First-principles data

formula & symmetry & case & functional & remark & result \\
\hline
clean NiAl(110) slab & - & N atom (bonded to 2 C and Ti, and to Al of the surface; one of 2 alike) of intact adsorbed Ti(NMe2)4, coverage 1.08 per nm² & r2SCAN+rVV10 & - & bond length d(N-C) 1.47 Å; bond length d(N-Ti) 2.21 Å; N–Al bond length to the surface 1.99 Å; vertical offset Δz from the highest non-H atom of the pre-adsorption surface 2.3 Å \\
bare Cu(100) & - & N atom (in C2H6N; bonded to 2 C, and to 2 Cu of the surface) of the adsorbed product of the step SiMe3(NMe2) → SiMe3* + NMe2*, coverage 0.99 per nm² & r2SCAN+rVV10 & the product may have lower forms & bond length d(N-C) 1.46 Å; distance from N to the nearest surface Cu atom 1.99 Å; longest adsorbate–surface N–Cu bond 2.00 Å; vertical offset Δz from the highest non-H atom of the pre-adsorption surface 1.7 Å \\
low-cristobalite SiO2 (101) facet terminated by single silanols at 4.9/nm² & - & N atom (in C4H12NO3Si; bonded to 2 C and Si; accepting an H bond from O) of the adsorbed product of the step O-SiMe2(NMe2)* + O3 → O-SiMe(NMe2)(CH2-OOOH)* (earlier: SiMe2(NMe2)2 binds at O-H and loses NMe2 as HNMe2), coverage 0.61 per nm² & r2SCAN+rVV10 & the product may have lower forms & bond length d(N-C) 1.47 Å; bond length d(N-Si) 1.74 Å; d(H···A) of the H-bond accepted from O 1.71 Å; vertical offset Δz from the highest non-H atom of the pre-adsorption surface 1.7 Å \\
Ru(0001) slab with H adatoms in threefold fcc sites at full monolayer coverage & - & N atom (in C6H18N3Sn; bonded to 2 C and Sn, and to Ru of the surface) of reacted Sn(NMe2)4 (split into C6H18N3Sn (on Ru) and C2H7N (with H from the slab, with no bond to the surface)), coverage 0.99 per nm² & r2SCAN+rVV10 & other products may be lower & bond length d(N-C) 1.47 Å; bond length d(N-Sn) 2.27 Å; N–Ru bond length to the surface 2.33 Å; vertical offset Δz from the highest non-H atom of the pre-adsorption surface 2.5 Å \\
hydroxyl-covered monoclinic HfO2(-111) with OH densities of 2.3 nm⁻² (terminal) and 2.3 nm⁻² (bridging) & - & N atom (bonded to C and N, and to Hf of the surface) of intact adsorbed 1,2,4-triazole, coverage 0.76 per nm² & r2SCAN+rVV10 & - & bond length d(N-C) 1.33 Å; bond distance R(N–N) 1.35 Å; N–Hf bond length to the surface 2.34 Å; vertical offset Δz from the highest non-H atom of the pre-adsorption surface 0.5 Å \\
3C-SiC & F-43m & interstitial N, 3C polytype, charge +2, C2v symmetry & RPBE at r2SCAN's lattice & - & N-C bond distance at the defect site 1.284 Å \\
clean AlN(10-10) slab & - & N atom (in C2H6N; bonded to 2 C, and to Al of the surface) of the adsorbed product of the step SiMe3(NMe2) → SiMe3* + NMe2*, coverage 1.08 per nm² & r2SCAN+rVV10 & the product may have lower forms & bond length d(N-C) 1.45 Å; N–Al bond length to the surface 1.83 Å; vertical offset Δz from the highest non-H atom of the pre-adsorption surface 1.9 Å \\
uncovered (111) face of iridium & - & N atom (in C6H18HfN3; bonded to 2 C and Hf) of the adsorbed product of the step Hf(NMe2)4 → Hf(NMe2)3* + NMe2*, coverage 0.98 per nm² & r2SCAN+rVV10 & the product may have lower forms & bond length d(N-C) 1.45 Å; bond length d(N-Hf) 2.05 Å; vertical offset Δz from the highest non-H atom of the pre-adsorption surface 3.9 Å \\